First-principles data

At the PBEsol, at the ground state's structure level, monoclinic Na3GdI6 (C2) shows an estimated depth of the Ce³⁺ 5d level below the conduction band edge of 1.00 eV.